First-principles data

HgCd2O3 (R-3m) / the Wannier-Mott model (on r2SCAN's masses and permittivity) (remark: by the Wannier-Mott model) / theoretical binding energy of the exciton that the optical gap counts 0.08 eV
Tl2Ti4(NO4)(PO4)5 (C2) / HSE06 / theoretical band gap 3.95 eV
Ca$_{4}$Ni$_{3}$C$_{3}$N$_{2}$ (C2/m), fluorine at an interstitial site / r2SCAN / binding energy of one added F atom 5.17 eV / volume that one added F atom takes up 20.8 Å³ / change of the cell's net moment with one F atom added 1 μB
Gd3FeO6 (Cmc21) / r2SCAN (remark: without LO-TO splitting) / highest zone-center phonon frequency 652 cm⁻¹
Y$_{15}$LuGe$_{16}$O$_{56}$ (R$\bar{3}$m) / r2SCAN / density 6.09 g/cm³ / energy above competing phases 0 meV/atom / cohesive energy 6.12 eV/atom
Ag3Al (Pmmn), (100) surface / r2SCAN / surface energy 0.99 J/m²
Ca$_{9}$Ge$_{5}$ (P6$_{3}$/m), (11$\bar{2}$0) facet / r2SCAN (remark: on (11−20), C next to Ca, H to Ge) / energy of CH4's fragments side by side in r2SCAN -0.30 eV
ZrSc$_{5}$N$_{4}$ (C2/m) / r2SCAN / bulk modulus 150 GPa
SnCd$_{2}$Gd (P4/mmm), (111) facet, slab: large / RPBE / adsorption energy of COOH by RPBE -0.80 eV / adsorption energy of HCOO by RPBE -2.03 eV / adsorption energy of COOH less that of HCOO by RPBE 1.232 eV
NiWP$_{2}$ (P6$_{3}$/mmc), (10$\bar{1}$4) facet / RPBE / adsorption energy of H by RPBE -0.69 eV
Mg$_{16}$S$_{15}$I (I$\bar{4}$3m) / r2SCANh / formation energy -1.56 eV per atom
Au$_{2}$Ti (I4/mmm) / r2SCAN / largest atomic moment 0.66 μB / magnetisation 0.00 T / size of the spin polarisation at Fermi level 0.00 % / lead of parallel spins over the best other order -19 meV per magnetic atom
AlIr$_{3}$Pr$_{2}$ (R$\bar{3}$m), (11$\bar{2}$3) facet / r2SCAN / surface energy 1.53 J/m²
Ti3Sn2O10 (Cmm2) / r2SCAN / theoretical band gap 2.18 eV
monoclinic cobalt monogermanide (C2/m), boron at an interstitial site / r2SCAN / binding energy of one added B atom -0.91 eV / volume that one added B atom takes up 3.8 Å³ / change of the cell's net moment with one B atom added 0.00 μB
Au$_{3}$PbO$_{6}$ (C2/m), neutral missing oxygen atom / r2SCAN / change of the net moment by a vacancy -1.92 μB
YLa$_{2}$O$_{3}$ (C2/m) / r2SCAN+rVV10 / density 7.19 g/cm³ / energy above competing phases 36 meV/atom / cohesive energy 6.72 eV/atom / states at Fermi level 0.30 per eV per atom
Ca3Zr2O7 (Cmcm) / r2SCAN (remark: no self-trapped carrier was found) / electron self-trapping energy 0.00 eV / self-trapping energy of an electron on a metal or metalloid 0.00 eV
SnPtSb (P2/m), neutral missing antimony atom, Sb-rich chemical potentials / PBEsol / formation energy 2.88 eV
Fe$_{2}$ZrSi$_{2}$ (Pbcm) / r2SCAN / net magnetic moment 0.00 μB per atom
CrScMgS$_{4}$ (Imma) / r2SCAN / formation energy -1.63 eV per atom
CdMg$_{11}$La (C2/m) / r2SCAN / net magnetic moment 0.00 μB per atom
Ti$_{2}$ZrO (Cmmm) / r2SCAN+rVV10 / net magnetic moment 0.00 μB per atom
CrCu3Si8P12 (P1) / r2SCAN / formation energy -0.24 eV per atom